With HSE12, we obtain for CaIr₄Si₂ (P4₂/mnm) a DOS within ~0.4 eV of E_F of 0.303 states/eV per atom.
With LDA, we obtain for a Sn_Ga center (14-fold site) in ScRuGa₃ (Pm-3m) (site fraction 1/18) a DOS within ~0.4 eV of E_F of 0.367 states/eV per atom.
Calculations on Sc₄IrAl₃ (Pmmm) with HISS yield a DOS within ~0.4 eV of E_F of 0.242 states/eV per atom.
Calculations on CoPt₃Ni₄ (C2) with r2SCAN yield a DOS within ~0.4 eV of E_F of 0.953 states/eV per atom, a near-E_F spin polarization of -69.94 % and a largest local magnetic moment (spin contribution) of 2.198 Bohr magnetons.
Calculations on a Ta_Se× center (next to 1 Sn and 2 Ta) in HfTa₂SnSe₈ (P2/m) (supercell of 36 atoms) with r2SCAN yield a DOS within ~0.4 eV of E_F of 0.273 states/eV per atom.
With LDA, we obtain for a Niᵢ× center in Co₅NiSe₈ (I-4m2) (supercell of 28 atoms) a DOS within ~0.4 eV of E_F of 0.602 states/eV per atom.
With PBEsol, we obtain for a Ga_Al center in MnAlSi (P4/nmm) (site fraction 1/8) a DOS within ~0.4 eV of E_F of 0.540 states/eV per atom, a near-E_F spin polarization of -42.47 %, a total spin magnetic moment of the cell of 12.46 Bohr magnetons and a largest local magnetic moment (spin contribution) of 1.593 Bohr magnetons.
Calculations on La₂Pd₃AuAs₄ (P-4m2) with HISS yield a DOS within ~0.4 eV of E_F of 0.272 states/eV per atom.
With r2SCAN-L, we obtain for a Va_Rh× center (4-fold site) in YRh₆Si₄ (P-6m2) (supercell of 33 atoms) a DOS within ~0.4 eV of E_F of 0.377 states/eV per atom.
With PBEsol, we obtain for a Hg_In center in HfPdIn (P31m) (site fraction 1/9) a DOS within ~0.4 eV of E_F of 0.503 states/eV per atom.
With r2SCAN+SOC, we obtain for Sr₂MgRh₄As₃ (C222) a DOS within ~0.4 eV of E_F of 0.526 states/eV per atom.
Calculations on a Mo_Hf center in HfPdCuGa (F-43m) (site fraction 1/8) with HISS yield a DOS within ~0.4 eV of E_F of 0.207 states/eV per atom.
With PBEsol, we obtain for epsilon-Fe₅Al₈ a DOS within ~0.4 eV of E_F of 0.536 states/eV per atom, a near-E_F spin polarization of -49.70 % and a largest local magnetic moment (spin contribution) of 1.821 Bohr magnetons.
With vdW-DF2, we obtain for a Cu_Ir center in RuIr₃ (Pm-3m) (site fraction 1/24) a DOS within ~0.4 eV of E_F of 0.923 states/eV per atom.
Calculations on Sr2Pt4Al3Si (C222) with N12 yield a DOS within ~0.4 eV of E_F of 0.507 states/eV per atom.
With r2SCAN-L, we obtain for a Mo_Ta center (site 2 of 4) in Ta₄Nb₄AsP₇ (Cm) (site fraction 1/8) a DOS within ~0.4 eV of E_F of 0.271 states/eV per atom.
Calculations on Ni substituting for Ga in D019 Fe3Ga (P63/mmc) (1 in 6) with PBEsol yield a DOS within ~0.4 eV of E_F of 1.024 states/eV per atom, a near-E_F spin polarization of 11.43 %, a total spin magnetic moment of the cell of 34.37 Bohr magnetons and a largest local magnetic moment (spin contribution) of 2.002 Bohr magnetons.
With r2SCAN+rVV10, we obtain for Cr substituting for V in α-Sr2VO4 (I4/mmm) (1 in 5) a DOS within ~0.4 eV of E_F of 0.199 states/eV per atom, a near-E_F spin polarization of 91.55 %, a total spin magnetic moment of the cell of 5.997 Bohr magnetons and a largest local magnetic moment (spin contribution) of 2.364 Bohr magnetons.
With PBEsol, we obtain for a Va_Ni× center (site 1 of 4) in Ni₉Al₂Ge (P4/mmm) (supercell of 48 atoms) a DOS within ~0.4 eV of E_F of 0.940 states/eV per atom, a near-E_F spin polarization of -16.94 %, a total spin magnetic moment of the cell of 5.366 Bohr magnetons and a largest local magnetic moment (spin contribution) of 0.222 Bohr magnetons.
With r2SCAN-L, we obtain for SrAgIn (P31m) a DOS within ~0.4 eV of E_F of 0.588 states/eV per atom.
With r2SCAN+D3(BJ), we obtain for Hf3PtCu2Zn3 (P31m) a DOS within ~0.4 eV of E_F of 0.647 states/eV per atom.
With GFN1-xTB (tight binding), we obtain for NbMo3SSe7 (P3m1) a DOS within ~0.4 eV of E_F of 0.302 states/eV per atom.
Calculations on a Zr_Al center in PdAl₂ (Fm-3m) (site fraction 1/16) with PBEsol yield a DOS within ~0.4 eV of E_F of 0.438 states/eV per atom.
With PBEsol, we obtain for rock-salt neptunium monotelluride a DOS within ~0.4 eV of E_F of 3.428 states/eV per atom, a near-E_F spin polarization of 87.02 % and a largest local magnetic moment (spin contribution) of 3.877 Bohr magnetons.